Calculations on the Ge-C pair (GeGa–CGa) in hexagonal gallium mononitride with hybrid DFT (HSE06) (remark: shallow levels aren't counted) yield a max. stable charge state of 2 e and a most negative thermodynamically stable charge state of 1 e.
Calculations on the Ge-C pair (GeZr–CO) in baddeleyite (zirconium(IV) oxide) with hybrid DFT (HSE06) (remark: the host may rearrange around C_O–Ge_Zr(+6); C_O–Ge_Zr(+6) may not be converged; shallow levels aren't counted) yield a max. stable charge state of 6 e.
Calculations on Sc on Si's site next to Si on C's site in 4H-SiC [P63mc] with hybrid DFT (HSE06) (remark: Sc_Si–Si_C(+4) may not be converged; shallow levels aren't counted) yield a max. stable charge state of 4 e.
With hybrid DFT (HSE06), we obtain for Ga on In's site next to Zn on In's site in bixbyite In2O3 [Ia-3] (remark: the host may rearrange around Ga_In–Zn_In(+1); shallow levels aren't counted) a max. stable charge state of 1 e.
With hybrid DFT (HSE06), we obtain for the Ca-Ca pair (CaHf–CaHf) in m-hafnium(IV) oxide (remark: the host may rearrange around Ca_Hf–Ca_Hf(0); shallow levels aren't counted) a max. stable charge state of 0 e.
Calculations on the H-vacancy pair (H_i–V_O) in corundum (aluminum(III) oxide) with hybrid DFT (HSE06) (remark: shallow levels aren't counted) yield a max. stable charge state of 3 e and a most negative thermodynamically stable charge state of -3 e.
Calculations on the N-N pair (NO–NO) in red copper oxide [#224] with hybrid DFT (HSE06) (remark: shallow levels aren't counted) yield a max. stable charge state of 1 e and a most negative thermodynamically stable charge state of -2 e.
Calculations on the Sb-As pair (SbGe–AsGe) in argutite (germanium(IV) oxide) with hybrid DFT (HSE06) (remark: shallow levels aren't counted) yield a max. stable charge state of 2 e and a most negative thermodynamically stable charge state of 0 e.